DFT results

formula	space group	case	functional	remark	substitution energy [eV]
O4RuTi	Cmmm, no. 65	tantalum-on-titanium substitution, 1 in 4	DFT-LDA	doubtful: it includes the strain energy of another functional's geometry	0.0
CdS2Zn	P-4m2, no. 115	gold-on-cadmium substitution, 1 in 8	PET-OMAD-S (machine-learned potential)	-	2.0